Calculated properties

Zr9O10 (space group Cm)
functional: HSE06
calculated band gap: 0.38 eV

In3ClF2 (space group P21/m)
functional: HSE06
calculated band gap: 0.25 eV